DFT results

Formula & Symmetry & System & Theory & Remark & Result \\
\hline
the reaction CH3NH* → CH3* + NH* on Mo/Si-terminated tetragonal MoSi2(110) & - & - & rev-vdW-DF2 & this method missed its lab check & activation energy (E$_a$) relative to the adsorbed reactant state 1.56 eV \\
C-type scandium oxide & - & $\mathrm{Vac_{Sc}}$–$\mathrm{H_{i}}$, charge 0, on the Sc site with 6 O at 2.08 to 2.16 Å, atom: O with 3 Sc at 2.01 to 2.04 Å, 2.4 Å from the defect & r2SCAN ΔSCF & such values missed their lab check & O 1s core-level shift relative to the perfect crystal -0.72 eV; initial-state contribution to the O 1s core-level shift relative to the perfect crystal -0.67 eV; screening contribution to the O 1s binding-energy shift with respect to the pristine crystal -0.05 eV \\
AlN in the flat-layer P6_3/mmc-type hexagonal structure (planarity imposed), with Zn on 8.33% and Ge on 8.33% of cation sites & - & zero pressure, one Al$_{40}$Zn$_4$Ge$_4$N$_{48}$ SQS & DFT-LDA & not checked against measurements & a-axis lattice parameter 3.280 Å; c-axis length 4.190 Å \\
vitreous La$_2$Si$_2$O$_7$ & - & reaction Si-O + H2S → Si-SH + H-O of one molecule with one Si-O bond, attack at Si 4-fold coordinated by O, leaving O linked to 1 Si and 2 La at 103° and 147° to the reacting bond, one 1.58 Å bond chosen for low product energy & PBE0-D3(BJ) on r2SCAN+rVV10 geometries & the same calculation in r2SCAN+rVV10 missed its lab check on reaction energies; a learned potential made the glass; other bonds change too; the search is unsure in glasses with a metal; the molecule falls apart with no barrier; the attacked bond doesn't fully break & energy of the product minus that of the free molecule plus the empty glass 0.41 eV \\
HMe-amd adsorbed on Al-terminated NiAl(100) & - & HMe-amd: N,N'-dimethylacetamidine & rev-vdW-DF2 & this method missed its lab check on binding energies & adsorption Gibbs free energy ΔG$_{ads}$(T, p) at T = 200 °C and p = 10 Pa, harmonic approximation -1.60 eV; adsorption Gibbs free energy ΔG$_{ads}$(T, p) at T = 300 °C and p = 10 Pa, harmonic approximation -1.28 eV; adsorption Gibbs free energy ΔG$_{ads}$(T, p) at T = 400 °C and p = 10 Pa, harmonic approximation -0.95 eV \\
vitreous Na$_2$Si$_2$O$_5$ & - & one triplet O2 molecule, at one cell's bottleneck, in a ring of 1 Na, 5 Si and 6 O atoms, centred 1.99 Å from the nearest atom of the undisturbed glass, closest contact O to Na 2.40 Å & r2SCAN+rVV10 & a learned potential made the glass; bonds of the glass change; the search can miss sites where the gas takes an electron or reacts & site-to-site jump distance across the barrier 8.0 Å; maximum net displacement of a glass atom in the jump over the barrier 0.4 Å; E$_m$ of that single hop from its higher-energy site (coarser settings) 1.11 eV; energy barrier for that single jump from its lower-energy side at coarser settings 1.14 eV \\
(0001)-oriented β-Si$_3$N$_4$ with surface concentrations of 6.0 × 10¹⁴ NH$_2$/cm² and 6.0 × 10¹⁴ NH/cm² & - & C atom (in C9H24N3Zr; bonded to 2 H, N and C; one of 3 alike) of the adsorbed product of the step N-H* + Zr(NEtMe)4 → N-Zr(NEtMe)3* + HNEtMe, adsorbed at an areal density of 0.67/nm² & HSE06 ΔSCF on r2SCAN+rVV10 geometries & its lab check passed, but had no case like this; the product may have lower forms & BE(C 1s) relative to E$_{vac}$ of the surface prior to adsorption (single-line experimental calibration) 289.45 eV \\
copper dialuminide & I4/mcm & $\mathrm{O_{i}}$–$\mathrm{Vac_{Al}}$ & PBEsol + defect scattering theory & not checked against measurements & Δρ$_0$,avg/c in the dilute limit 12.0 μΩ cm per at.% \\
clean Mo(110) & - & Si atom (bonded to O and 3 C) of intact adsorbed SiMe3(OH), adsorbed at an areal density of 0.89/nm² & PBEsol ΔSCF on r2SCAN+rVV10 geometries & its lab check passed, but had no case like this; the hole is probably overscreened in this small cell & E$_B$(Si 2p3/2) (E$_F$ = 0, calibrated to one experimental line) 101.49 eV \\
H_i in a-In-Sn-O (In:Sn = 9:1) & - & independent structural model 1 with 153 atoms & HSE06 (relaxed in HSE06) + transition-state theory with r2SCAN prefactors & a learned potential made the glass; the activation energy is too high, to judge by measurements on In-Ga-Zn oxides & log10(D [cm²/s]) (q = +1, T = 100 °C) -17.9; log10(D [cm²/s]) (q = +1, T = 200 °C) -14.2; log10(D [cm²/s]) (q = +1, T = 300 °C) -11.7; log10(D [cm²/s]) (q = +1, T = 400 °C) -10.1 \\
monoclinic zirconia & P2$_1$/c & $\mathrm{Hf_{Zr}}$–$\mathrm{Si_{Zr}}$, -1 charge state, S = 1/2, symmetry close to C1 & PBEsol on HSE06 geometries & - & net unpaired spin on all hafnium atoms combined 0.01 electrons; net unpaired spin on all oxygen atoms combined 0.36 electrons; net unpaired spin on all silicon atoms combined 0.56 electrons; net unpaired spin on all zirconium atoms combined 0.07 electrons \\
adsorbate-free monoclinic HfO$_2$(001) surface & - & ordered monolayer of the phosphonic acid C11H26NO3P (R-PO(OH)2 → RPO3H* + H*, R = 11-aminoundecyl, H* on a surface anion), 1-molecule cell, 3.79 molecules/nm² & optB88-vdW on rev-vdW-DF2 geometries & not checked against measurements; the surface may rebuild to a lower form & monolayer formation energy per molecule from the uncoated substrate and the vapor (negative values favorable) -4.89 eV \\